Simulation summary

Task: estimate the HSE06-D3//r²SCAN+rVV10 result for HCOOH on an unpassivated Si(100) wafer surface, p(2×2) with buckled dimers (molecularly adsorbed at 0.85 per nm²) (remark: the same calculation in r2SCAN+rVV10 missed its lab check; at best metastable, as a reacted form is lower in r2SCAN+rVV10).
Answer: adsorption energy (negative if bound) -1.57 eV

Task: estimate the rev-vdW-DF2//r²SCAN+rVV10 result for MoOCl₄ on the hydroxylated (0001) face of alpha-phase Al₂O₃ bearing 15.3 bridging OH nm⁻² (molecularly adsorbed at 0.73 per nm²) (remark: not checked against measurements; a bond of the surface opens).
Answer: adsorption energy (negative if bound) -0.83 eV

Q: What does HSE06-D3//r²SCAN+rVV10 give for HF adsorbed on α-cristobalite SiO2(101) with 4.9 Si-H per nm² (coverage 0.61 per nm², intact) (remark: not checked against measurements)?
A: The adsorption energy (negative if bound) is -0.28 eV.

Task: estimate the RPA@PBEsol//r²SCAN+rVV10 result for InMe3 adsorbed on bare monoclinic ZrO2(-111) (molecularly adsorbed at 0.75 per nm²) (remark: not checked against measurements).
Answer: adsorption energy (negative if bound) -1.24 eV